At the r²SCAN+rVV10 and r²SCAN level, SrSn3S4 [Pm] shows a ν of the strongest IR band of 164 cm⁻¹, an integrated intensity of the strongest infrared absorption band of 1921 km/mol, a sum of infrared (IR) band intensities of 5234 km/mol and an ωLO,max of 313 cm⁻¹.
According to r2SCAN, orthorhombic BaCaSi [No. 62] has an ωLO,max of 254 cm⁻¹.
According to r²SCAN + spin-orbit coupling, holes in In3GaO6 [Cmc21] (remark: The undoped crystal's own electrons and holes change the coefficient by 10 μV/K or more up to 10¹⁸ per cm³ at 900 K, and the second set's often at heavier doping and lower temperature too. Those values hang on the gap, and on giving electrons and holes the same relaxation time. r2SCAN usually makes a gap too narrow. HSE06 gives these bands a gap of 2.24 eV) has a thermoelectric power at 600 K and a carrier density of 1e+18 cm⁻³ of 736 uV/K, a thermoelectric power at 600 K and a carrier density of 1e+19 cm⁻³ of 538 uV/K, a thermoelectric power at 600 K and a carrier density of 1e+20 cm⁻³ of 339 uV/K and a thermoelectric power at 600 K and a carrier density of 1e+21 cm⁻³ of 136 uV/K.
At the r²SCAN and r²SCAN+rVV10 level, MgHg2Se2S [Cmc21] shows an electronic contribution to the dielectric constant of 7.25, a lattice contribution to the permittivity ε_latt of 6.88, a refractive index n of 2.69, a Δn of 0.006, a sub-bandgap reflectance of 0.210 and an electronic polarizability volume of 25.8 Å³ per formula unit.